Calculated properties

Compound	Symmetry	Case	Method	Remark	Result
ordered Ga0.5Al0.5As0.5Sb0.5	Pmm2	uniaxial [100] strain of +1%	MACE-MPA-0 (machine-learned potential)	-	volume per atom 27 Å3/atom
CaPbSn2O6	Pmm2	-	DFT (PBEsol)	-	conduction-band effective mass 0.27 mₑ
BaSrHfPbO6	Pmm2	-	DFT (PBEsol)	-	wavenumber of the lowest-lying optical phonon at the Brillouin zone centre (negative if imaginary) -117.3 cm-1
Co2WReO8	P2	-	SevenNet-l3i5 (machine-learned potential)	without LO-TO splitting	highest phonon wavenumber at q = 0 (without LO–TO splitting) 769 cm-1
Cu2CdSnO4	C2/m	biaxially strained by -2% in the (001) plane	MACE-MPA-0+D3(BJ) (machine-learned potential)	-	volume per atom 14 Å3/atom
Zn4Ta2O9	P-3c1	biaxially strained by -0.5% in the (0001) plane	DFT (r2SCAN)	-	length of lattice vector a 5.158 Å; c-axis length 14.23 Å; ρ_calc 7.774 g/cm³; ⟨dNN⟩ 1.949 Å; min. O–1NN distance 1.894 Å; d_max from O to its first coordination shell 2.308 Å
AgBGe	P63/mmc	-	DFT (PBEsol)	-	volume per atom 15 Å3/atom
CsCdF2I	Pmmm	biaxially strained by -0.5% in the (001) plane	PBE+D3(BJ)	-	conduction-band effective mass 0.35 mₑ
Ru2CuAl6	C2/m	strained +1.5% in shear between [010] and [100]	WC+SOC	-	density of states within about 0.2 eV of the Fermi energy 0.211 states/eV per atom
CuGa2Al3O8	Cm	+2.25% shear strain between [001] and [010]	DFT (PBEsol)	doubtful: the cell may not be fully relaxed	ΔE vs. the undeformed cell 1.208 meV per atom; shear stress component 1.603 GPa
ordered LiTa0.5Nb0.5O3	Amm2	biaxially strained by +4.5% in the (100) plane	DFT (PBE)	-	volume per atom 15 Å3/atom
LiScV2O7	C2	-	PBE+U	-	maximum local spin moment 0.000 Bohr magnetons
In2NP	P3m1	-	DFT (r2SCAN)	-	formation energy per atom -0.1 eV/atom
WTe2	-	two-dimensional crystal, in-plane uniaxial ε = +2%, ⊥ shortest lattice translation	DFT (PBE)	-	electron work function 4.4 eV
Co4Pt2TiNiAl8	Imm2	-	PW91	-	calculated band-gap energy 0.0 eV
CoAuSn8	C222	-	DFT (r2SCAN)	-	volume per atom 24 Å3/atom